Task: estimate the HSE06 on r2SCAN geometries result for an O atom (neighbours Ga at 1.85 Å (which has 3 O), Zn at 2.00 Å (4 O), Zn at 2.12 Å (5 O), In at 2.26 Å (6 O); 3.03 Å from the defect) at an O vacancy (charge +1; the missing O was bonded to 2 In, 1 Ga and 1 Zn; nearest metals Ga at 1.9 Å, In at 2.1 Å, Zn at 2.5 Å, In at 2.7 Å and Ga at 3.0 Å) in non-crystalline In–Ga–Zn oxide with [In]:[Ga]:[Zn] = 1:1:2 (remark: not checked against measurements; a learned potential made the glass; this form is never the stable one in HSE06).
Answer: ¹⁷O isotropic hyperfine coupling constant -39.3 MHz, ¹⁷O hyperfine coupling A_xx (smallest-magnitude principal value) -30.9 MHz, ¹⁷O hyperfine coupling A_yy (intermediate-magnitude principal value) -31.2 MHz and ¹⁷O hyperfine principal value (largest in magnitude) -55.7 MHz

Task: estimate the LAK on r2SCAN geometries result for an O atom (neighbours Zn at 1.97 Å (which has 4 O), Ga at 2.02 Å (5 O), In at 2.13 Å (5 O), In at 2.17 Å (4 O); 3.69 Å from the defect) at an O vacancy (charge +1; the missing O was bonded to 2 In and 2 Zn; nearest metals In at 2.3 Å, In at 2.3 Å, Zn at 2.7 Å, Zn at 3.1 Å and In at 3.7 Å) in non-crystalline In–Ga–Zn oxide with [In]:[Ga]:[Zn] = 2:1:2 (remark: not checked against measurements; a learned potential made the glass; it may ionize in a larger cell; this form is never the stable one in HSE06).
Answer: ¹⁷O isotropic hyperfine coupling constant -48.8 MHz, ¹⁷O hyperfine coupling A_xx (smallest-magnitude principal value) -43.1 MHz, ¹⁷O hyperfine coupling A_yy (intermediate-magnitude principal value) -43.2 MHz and ¹⁷O hyperfine principal value (largest in magnitude) -60.0 MHz

Q: What does r2SCAN give for an O atom (neighbours Ga at 1.86 Å (which has 3 O), Ga at 1.89 Å (4 O), Zn at 2.02 Å (4 O); 3.23 Å from the defect) at an O vacancy holding one H (charge 0; as H on metal; the missing O was bonded to 2 Ga and 1 Zn; nearest metals Zn at 1.8 Å, Ga at 1.9 Å, Ga at 2.1 Å, Zn at 3.4 Å and Ga at 3.5 Å) in amorphous ternary oxide containing gallium and zinc in a mole ratio of 1 to 1 (remark: not checked against measurements; a learned potential made the glass; this form is never the stable one in HSE06)?
A: The ¹⁷O isotropic hyperfine coupling constant is -49.3 MHz, the ¹⁷O hyperfine coupling A_xx (smallest-magnitude principal value) is -40.1 MHz, the ¹⁷O hyperfine coupling A_yy (intermediate-magnitude principal value) is -40.2 MHz and the ¹⁷O hyperfine principal value (largest in magnitude) is -67.7 MHz.

Q: What does HSE06 on r2SCAN geometries give for an O atom (neighbours Ga at 1.93 Å (which has 5 O), Zn at 1.95 Å (4 O), In at 2.13 Å (6 O), Zn at 2.27 Å (5 O); 2.52 Å from the defect) at interstitial H (charge 0; as H on metal; nearest metals Zn at 1.8 Å, Ga at 2.5 Å, Ga at 2.6 Å, Ga at 2.8 Å and Zn at 2.9 Å) in amorphous InGaZnO4 (remark: a learned potential made the glass; the structure isn't a minimum in HSE06; this form is never the stable one in HSE06)?
A: The ¹⁷O isotropic hyperfine coupling constant is -30.8 MHz, the ¹⁷O hyperfine coupling A_xx (smallest-magnitude principal value) is -17.5 MHz, the ¹⁷O hyperfine coupling A_yy (intermediate-magnitude principal value) is -17.9 MHz and the ¹⁷O hyperfine principal value (largest in magnitude) is -57.1 MHz.

Q: What does LAK on r2SCAN geometries give for an O atom (neighbours In at 2.12 Å (which has 6 O), In at 2.12 Å (4 O), In at 2.14 Å (4 O), In at 2.23 Å (6 O); 2.61 Å from the defect) at an O vacancy (charge +1; the missing O was bonded to 4 In; nearest metals In at 2.0 Å, In at 2.3 Å, In at 2.4 Å, In at 2.6 Å and In at 3.7 Å) in non-crystalline In–Ga–Zn oxide with [In]:[Ga]:[Zn] = 5:1:3 (remark: not checked against measurements; a learned potential made the glass; it may ionize in a larger cell; this form is never the stable one in HSE06)?
A: The ¹⁷O isotropic hyperfine coupling constant is -69.9 MHz, the ¹⁷O hyperfine coupling A_xx (smallest-magnitude principal value) is -58.0 MHz, the ¹⁷O hyperfine coupling A_yy (intermediate-magnitude principal value) is -58.3 MHz and the ¹⁷O hyperfine principal value (largest in magnitude) is -93.3 MHz.

Q: What does r2SCAN give for an O atom (neighbours Ga at 1.89 Å (which has 5 O), In at 2.09 Å (5 O), In at 2.16 Å (4 O); 2.68 Å from the defect) at an O vacancy (charge +1; the missing O was bonded to 1 In and 2 Ga; nearest metals In at 2.1 Å, Ga at 2.1 Å, Ga at 2.8 Å, Ga at 3.2 Å and Ga at 3.3 Å) in non-crystalline In–Ga–Zn oxide with [In]:[Ga]:[Zn] = 1:3:2 (remark: not checked against measurements; a learned potential made the glass; it may ionize in a larger cell; this form is never the stable one in HSE06)?
A: The ¹⁷O isotropic hyperfine coupling constant is -106 MHz, the ¹⁷O hyperfine coupling A_xx (smallest-magnitude principal value) is -98.0 MHz, the ¹⁷O hyperfine coupling A_yy (intermediate-magnitude principal value) is -98.0 MHz and the ¹⁷O hyperfine principal value (largest in magnitude) is -122 MHz.

Task: estimate the LAK on r2SCAN geometries result for an O atom (neighbours Zn at 1.91 Å (which has 4 O), Zn at 1.91 Å (4 O), In at 2.07 Å (6 O); H at 2.29 Å; 2.29 Å from the defect) at interstitial H (charge 0; as H on metal; nearest metals Zn at 1.8 Å, In at 2.0 Å, Zn at 2.8 Å, Zn at 2.9 Å and Zn at 3.0 Å) in amorphous ternary oxide containing indium and zinc in a mole ratio of 1 to 5 (remark: a learned potential made the glass; the structure isn't a minimum in HSE06; this form is never the stable one in HSE06).
Answer: ¹⁷O isotropic hyperfine coupling constant -41.2 MHz, ¹⁷O hyperfine coupling A_xx (smallest-magnitude principal value) -18.4 MHz, ¹⁷O hyperfine coupling A_yy (intermediate-magnitude principal value) -18.8 MHz and ¹⁷O hyperfine principal value (largest in magnitude) -86.4 MHz

Q: What does HSE06 on r2SCAN geometries give for an O atom (neighbours Zn at 1.84 Å (which has 3 O), Zn at 2.00 Å (4 O), Zn at 2.04 Å (4 O), Zn at 2.06 Å (4 O); 2.66 Å from the defect) at an O vacancy holding two H (charge +1; as two H on metals; the missing O was bonded to 4 Zn; nearest metals Zn at 1.7 Å, Zn at 2.0 Å, Zn at 2.5 Å, Zn at 3.2 Å and Zn at 3.5 Å) in amorphous ternary oxide containing indium and zinc in a mole ratio of 1 to 3 (remark: a learned potential made the glass; the structure isn't a minimum in HSE06; this form is never the stable one in HSE06)?
A: The ¹⁷O isotropic hyperfine coupling constant is -17.0 MHz, the ¹⁷O hyperfine coupling A_xx (smallest-magnitude principal value) is -4.3 MHz, the ¹⁷O hyperfine coupling A_yy (intermediate-magnitude principal value) is -4.5 MHz and the ¹⁷O hyperfine principal value (largest in magnitude) is -42.2 MHz.

Task: estimate the LAK on r2SCAN geometries result for an O atom (neighbours Zn at 1.92 Å (which has 4 O), Zn at 2.08 Å (5 O), Zn at 2.14 Å (5 O), In at 2.19 Å (6 O); 2.4 Å from the defect) at interstitial H (charge 0; as H on metal; nearest metals Zn at 1.8 Å, Zn at 1.8 Å, Zn at 1.8 Å, In at 2.9 Å and Zn at 3.3 Å) in amorphous In-Ga-Zn oxide (In:Ga:Zn = 5:1:6) (remark: a learned potential made the glass; the structure isn't a minimum in HSE06; this form is never the stable one in HSE06).
Answer: ¹⁷O isotropic hyperfine coupling constant -27.3 MHz, ¹⁷O hyperfine coupling A_xx (smallest-magnitude principal value) -7.7 MHz, ¹⁷O hyperfine coupling A_yy (intermediate-magnitude principal value) -8.3 MHz and ¹⁷O hyperfine principal value (largest in magnitude) -66.0 MHz

Task: estimate the r2SCAN result for an O atom (neighbours Ga at 1.87 Å (which has 3 O), In at 2.17 Å (6 O), In at 2.21 Å (6 O); 2.49 Å from the defect) at an O vacancy (charge +1; the missing O was bonded to 1 In and 2 Ga; nearest metals Ga at 1.8 Å, Ga at 2.0 Å, In at 2.3 Å, In at 3.3 Å and Ga at 3.5 Å) in amorphous In-Ga oxide (In:Ga = 1:2) (remark: not checked against measurements; a learned potential made the glass; it may ionize in a larger cell; this form is never the stable one in HSE06).
Answer: ¹⁷O isotropic hyperfine coupling constant -87.0 MHz, ¹⁷O hyperfine coupling A_xx (smallest-magnitude principal value) -74.0 MHz, ¹⁷O hyperfine coupling A_yy (intermediate-magnitude principal value) -74.0 MHz and ¹⁷O hyperfine principal value (largest in magnitude) -114 MHz

Q: What does r2SCAN give for an O atom (neighbours Ga at 1.91 Å (which has 3 O), Zn at 1.94 Å (4 O), Zn at 1.99 Å (4 O), In at 2.31 Å (6 O); 2.91 Å from the defect) at an O vacancy (charge +1; the missing O was bonded to 2 In and 1 Ga; nearest metals Ga at 1.9 Å, In at 2.2 Å, In at 2.3 Å, Zn at 2.9 Å and In at 3.7 Å) in non-crystalline In–Ga–Zn oxide with [In]:[Ga]:[Zn] = 1:2:1 (remark: not checked against measurements; a learned potential made the glass; this form is never the stable one in HSE06)?
A: The ¹⁷O isotropic hyperfine coupling constant is -51.1 MHz, the ¹⁷O hyperfine coupling A_xx (smallest-magnitude principal value) is -40.5 MHz, the ¹⁷O hyperfine coupling A_yy (intermediate-magnitude principal value) is -40.7 MHz and the ¹⁷O hyperfine principal value (largest in magnitude) is -72.1 MHz.

Task: estimate the HSE06 on r2SCAN geometries result for an O atom (neighbours Ga at 1.80 Å (which has 4 O), Ga at 1.83 Å (4 O), In at 2.32 Å (4 O); 2.3 Å from the defect) at an O vacancy (charge +1; the missing O was bonded to 1 In and 2 Ga; nearest metals In at 1.2 Å, Ga at 2.6 Å, Ga at 3.1 Å, Ga at 3.3 Å and Zn at 3.4 Å) in non-crystalline In–Ga–Zn oxide with [In]:[Ga]:[Zn] = 1:4:1 (remark: not checked against measurements; a learned potential made the glass; this form is never the stable one in HSE06).
Answer: ¹⁷O isotropic hyperfine coupling constant -70.1 MHz, ¹⁷O hyperfine coupling A_xx (smallest-magnitude principal value) -60.1 MHz, ¹⁷O hyperfine coupling A_yy (intermediate-magnitude principal value) -60.3 MHz and ¹⁷O hyperfine principal value (largest in magnitude) -90.0 MHz

Q: What does HSE06 on r2SCAN geometries give for an O atom (neighbours Zn at 2.12 Å (which has 5 O), In at 2.14 Å (6 O), In at 2.23 Å (4 O), In at 2.25 Å (6 O); 3.32 Å from the defect) at an O vacancy (charge +1; the missing O was bonded to 2 In, 1 Ga and 1 Zn; nearest metals In at 1.7 Å, In at 1.9 Å, Ga at 2.2 Å, Zn at 3.0 Å and Ga at 3.4 Å) in non-crystalline In–Ga–Zn oxide with [In]:[Ga]:[Zn] = 3:1:2 (remark: not checked against measurements; a learned potential made the glass; it may ionize in a larger cell; this form is never the stable one in HSE06)?
A: The ¹⁷O isotropic hyperfine coupling constant is -43.0 MHz, the ¹⁷O hyperfine coupling A_xx (smallest-magnitude principal value) is -34.2 MHz, the ¹⁷O hyperfine coupling A_yy (intermediate-magnitude principal value) is -34.5 MHz and the ¹⁷O hyperfine principal value (largest in magnitude) is -60.4 MHz.

Task: estimate the HSE06 on r2SCAN geometries result for an O atom (neighbours Ga at 1.84 Å (which has 4 O), Zn at 1.99 Å (5 O), In at 2.11 Å (5 O); 2.63 Å from the defect) at interstitial H (charge 0; as H on metal; nearest metals Zn at 1.9 Å, Zn at 1.9 Å, In at 2.8 Å, In at 3.0 Å and Ga at 3.2 Å) in non-crystalline In–Ga–Zn oxide with [In]:[Ga]:[Zn] = 2:3:1 (remark: a learned potential made the glass; this form is never the stable one in HSE06).
Answer: ¹⁷O isotropic hyperfine coupling constant -8.5 MHz, ¹⁷O hyperfine coupling A_xx (smallest-magnitude principal value) 3.8 MHz, ¹⁷O hyperfine coupling A_yy (intermediate-magnitude principal value) 4.1 MHz and ¹⁷O hyperfine principal value (largest in magnitude) -33.4 MHz

Task: estimate the HSE06 on r2SCAN geometries result for an O atom (neighbours Ga at 2.05 Å (which has 5 O), In at 2.08 Å (5 O), In at 2.14 Å (4 O); 2.84 Å from the defect) at an O vacancy (charge +1; the missing O was bonded to 3 In; nearest metals In at 1.9 Å, In at 2.2 Å, In at 2.3 Å, Ga at 3.0 Å and Zn at 3.1 Å) in non-crystalline In–Ga–Zn oxide with [In]:[Ga]:[Zn] = 4:2:3 (remark: not checked against measurements; a learned potential made the glass; it may ionize in a larger cell; this form is never the stable one in HSE06).
Answer: ¹⁷O isotropic hyperfine coupling constant -48.8 MHz, ¹⁷O hyperfine coupling A_xx (smallest-magnitude principal value) -38.2 MHz, ¹⁷O hyperfine coupling A_yy (intermediate-magnitude principal value) -38.5 MHz and ¹⁷O hyperfine principal value (largest in magnitude) -69.7 MHz

Q: What does r2SCAN give for an O atom (neighbours Ga at 1.90 Å (which has 4 O), Ga at 1.92 Å (4 O), Zn at 2.01 Å (4 O); 2.64 Å from the defect) at an O vacancy (charge +1; the missing O was bonded to 3 Ga; nearest metals Ga at 1.7 Å, Ga at 1.7 Å, Ga at 1.9 Å, Ga at 3.2 Å and Zn at 3.3 Å) in amorphous ternary oxide containing gallium and zinc in a mole ratio of 5 to 1 (remark: not checked against measurements; a learned potential made the glass; this form is never the stable one in HSE06)?
A: The ¹⁷O isotropic hyperfine coupling constant is -184 MHz, the ¹⁷O hyperfine coupling A_xx (smallest-magnitude principal value) is -168 MHz, the ¹⁷O hyperfine coupling A_yy (intermediate-magnitude principal value) is -168 MHz and the ¹⁷O hyperfine principal value (largest in magnitude) is -216 MHz.

Task: estimate the HSE06 on r2SCAN geometries result for an O atom (neighbours Ga at 1.87 Å (which has 4 O), Ga at 1.95 Å (6 O), Zn at 2.06 Å (4 O), Zn at 2.08 Å (4 O); 3.28 Å from the defect) at an O vacancy (charge +1; the missing O was bonded to 2 Ga and 1 Zn; nearest metals Zn at 1.8 Å, Ga at 1.9 Å, Ga at 2.3 Å, Zn at 2.8 Å and Ga at 3.4 Å) in amorphous ternary oxide containing gallium and zinc in a mole ratio of 1 to 2 (remark: not checked against measurements; a learned potential made the glass; it may ionize in a larger cell; this form is never the stable one in HSE06).
Answer: ¹⁷O isotropic hyperfine coupling constant -39.8 MHz, ¹⁷O hyperfine coupling A_xx (smallest-magnitude principal value) -33.0 MHz, ¹⁷O hyperfine coupling A_yy (intermediate-magnitude principal value) -33.1 MHz and ¹⁷O hyperfine principal value (largest in magnitude) -53.3 MHz

Q: What does r2SCAN give for an O atom (neighbours Zn at 1.86 Å (which has 3 O), Zn at 1.91 Å (4 O), Zn at 1.97 Å (4 O); 2.17 Å from the defect) at an O vacancy holding one H (charge 0; as H on metal; the missing O was bonded to 1 Ga and 3 Zn; nearest metals Ga at 1.7 Å, Zn at 2.2 Å, Zn at 2.3 Å, Zn at 2.7 Å and Zn at 3.3 Å) in amorphous Ga-Zn oxide (Ga:Zn = 1:5) (remark: not checked against measurements; a learned potential made the glass; it may ionize in a larger cell; this form is never the stable one in HSE06)?
A: The ¹⁷O isotropic hyperfine coupling constant is -37.6 MHz, the ¹⁷O hyperfine coupling A_xx (smallest-magnitude principal value) is -17.1 MHz, the ¹⁷O hyperfine coupling A_yy (intermediate-magnitude principal value) is -17.4 MHz and the ¹⁷O hyperfine principal value (largest in magnitude) is -78.2 MHz.

Q: What does r2SCAN give for an O atom (neighbours Ga at 1.85 Å (which has 4 O), Ga at 1.86 Å (3 O), In at 2.19 Å (5 O); 2.88 Å from the defect) at an O vacancy (charge +1; the missing O was bonded to 3 Ga; nearest metals Ga at 1.8 Å, Ga at 2.0 Å, Ga at 2.5 Å, In at 3.4 Å and Ga at 3.9 Å) in amorphous ternary oxide containing indium and gallium in a mole ratio of 1 to 1 (remark: not checked against measurements; a learned potential made the glass; it may ionize in a larger cell; this form is never the stable one in HSE06)?
A: The ¹⁷O isotropic hyperfine coupling constant is -90.0 MHz, the ¹⁷O hyperfine coupling A_xx (smallest-magnitude principal value) is -82.0 MHz, the ¹⁷O hyperfine coupling A_yy (intermediate-magnitude principal value) is -82.0 MHz and the ¹⁷O hyperfine principal value (largest in magnitude) is -105 MHz.

Q: What does LAK on r2SCAN geometries give for an O atom (neighbours Ga at 1.88 Å (which has 4 O), Ga at 1.89 Å (4 O), Ga at 2.09 Å (4 O); 2.35 Å from the defect) at an O vacancy holding one H (charge 0; as H on metal; the missing O was bonded to 3 Ga; nearest metals Ga at 1.8 Å, Ga at 1.8 Å, Ga at 2.5 Å, Ga at 3.1 Å and Ga at 3.4 Å) in amorphous Ga2O3 (remark: not checked against measurements; a learned potential made the glass; this form is never the stable one in HSE06)?
A: The ¹⁷O isotropic hyperfine coupling constant is -85.0 MHz, the ¹⁷O hyperfine coupling A_xx (smallest-magnitude principal value) is -76.0 MHz, the ¹⁷O hyperfine coupling A_yy (intermediate-magnitude principal value) is -76.0 MHz and the ¹⁷O hyperfine principal value (largest in magnitude) is -104 MHz.

Task: estimate the HSE06 on r2SCAN geometries result for an O atom (neighbours Ga at 1.81 Å (which has 3 O), In at 2.11 Å (6 O), In at 2.15 Å (6 O); 3.21 Å from the defect) at an O vacancy (charge +1; the missing O was bonded to 2 In and 1 Ga; nearest metals Ga at 2.0 Å, In at 2.3 Å, In at 2.7 Å, Zn at 3.6 Å and Ga at 3.8 Å) in amorphous In-Ga-Zn oxide (In:Ga:Zn = 10:1:1) (remark: not checked against measurements; a learned potential made the glass; this form is never the stable one in HSE06).
Answer: ¹⁷O isotropic hyperfine coupling constant -56.5 MHz, ¹⁷O hyperfine coupling A_xx (smallest-magnitude principal value) -44.2 MHz, ¹⁷O hyperfine coupling A_yy (intermediate-magnitude principal value) -44.4 MHz and ¹⁷O hyperfine principal value (largest in magnitude) -81.0 MHz

Q: What does r2SCAN give for an O atom (neighbours Zn at 1.93 Å (which has 4 O), Zn at 1.97 Å (4 O), In at 2.09 Å (5 O); 2.53 Å from the defect) at interstitial H (charge 0; as H on metal; nearest metals Zn at 1.7 Å, In at 2.2 Å, Zn at 2.3 Å, In at 2.6 Å and Zn at 2.9 Å) in amorphous In-Zn oxide (In:Zn = 1:1) (remark: a learned potential made the glass; the structure isn't a minimum in HSE06; this form is never the stable one in HSE06)?
A: The ¹⁷O isotropic hyperfine coupling constant is -17.8 MHz, the ¹⁷O hyperfine coupling A_xx (smallest-magnitude principal value) is 1.3 MHz, the ¹⁷O hyperfine coupling A_yy (intermediate-magnitude principal value) is 1.6 MHz and the ¹⁷O hyperfine principal value (largest in magnitude) is -56.2 MHz.

Task: estimate the r2SCAN result for an O atom (neighbours Ga at 2.11 Å (which has 5 O), In at 2.16 Å (6 O), In at 2.17 Å (6 O), In at 2.28 Å (4 O); 3.07 Å from the defect) at an O vacancy (charge +1; the missing O was bonded to 4 In; nearest metals In at 2.1 Å, In at 2.2 Å, In at 2.6 Å, In at 2.6 Å and In at 3.7 Å) in non-crystalline In–Ga–Zn oxide with [In]:[Ga]:[Zn] = 3:1:1 (remark: not checked against measurements; a learned potential made the glass; the structure isn't a minimum in HSE06; it may ionize in a larger cell; this form is never the stable one in HSE06).
Answer: ¹⁷O isotropic hyperfine coupling constant -59.4 MHz, ¹⁷O hyperfine coupling A_xx (smallest-magnitude principal value) -51.2 MHz, ¹⁷O hyperfine coupling A_yy (intermediate-magnitude principal value) -51.5 MHz and ¹⁷O hyperfine principal value (largest in magnitude) -75.5 MHz

Q: What does HSE06 on r2SCAN geometries give for an O atom (neighbours Ga at 1.87 Å (which has 4 O), Ga at 1.88 Å (3 O), Ga at 2.10 Å (6 O); 2.67 Å from the defect) at an O vacancy (charge +1; the missing O was bonded to 2 In and 2 Ga; nearest metals Ga at 1.8 Å, In at 2.5 Å, Ga at 2.6 Å, In at 2.8 Å and Ga at 3.4 Å) in amorphous ternary oxide containing indium and gallium in a mole ratio of 2 to 1 (remark: not checked against measurements; a learned potential made the glass; it may ionize in a larger cell; this form is never the stable one in HSE06)?
A: The ¹⁷O isotropic hyperfine coupling constant is -85.0 MHz, the ¹⁷O hyperfine coupling A_xx (smallest-magnitude principal value) is -73.0 MHz, the ¹⁷O hyperfine coupling A_yy (intermediate-magnitude principal value) is -74.0 MHz and the ¹⁷O hyperfine principal value (largest in magnitude) is -109 MHz.

Task: estimate the LAK on r2SCAN geometries result for an O atom (neighbours Ga at 1.84 Å (which has 4 O), Zn at 1.91 Å (4 O), Zn at 1.99 Å (5 O); 2.96 Å from the defect) at an O vacancy holding one H (charge 0; as H on metal; the missing O was bonded to 3 Ga; nearest metals Ga at 1.5 Å, Ga at 2.0 Å, Ga at 2.7 Å, Zn at 2.8 Å and Zn at 3.4 Å) in amorphous ternary oxide containing gallium and zinc in a mole ratio of 2 to 1 (remark: not checked against measurements; a learned potential made the glass; this form is never the stable one in HSE06).
Answer: ¹⁷O isotropic hyperfine coupling constant -64.9 MHz, ¹⁷O hyperfine coupling A_xx (smallest-magnitude principal value) -50.0 MHz, ¹⁷O hyperfine coupling A_yy (intermediate-magnitude principal value) -50.4 MHz and ¹⁷O hyperfine principal value (largest in magnitude) -94.5 MHz

Task: estimate the HSE06 on r2SCAN geometries result for an O atom (neighbours Ga at 1.89 Å (which has 4 O), Ga at 2.02 Å (4 O), Ga at 2.10 Å (6 O), In at 2.26 Å (5 O); 2.62 Å from the defect) at an O vacancy (charge +1; the missing O was bonded to 1 In and 2 Ga; nearest metals Ga at 1.9 Å, In at 2.2 Å, Ga at 2.4 Å, Ga at 3.4 Å and Ga at 3.7 Å) in amorphous ternary oxide containing indium and gallium in a mole ratio of 1 to 5 (remark: not checked against measurements; a learned potential made the glass; this form is never the stable one in HSE06).
Answer: ¹⁷O isotropic hyperfine coupling constant -112 MHz, ¹⁷O hyperfine coupling A_xx (smallest-magnitude principal value) -96.0 MHz, ¹⁷O hyperfine coupling A_yy (intermediate-magnitude principal value) -97.0 MHz and ¹⁷O hyperfine principal value (largest in magnitude) -143 MHz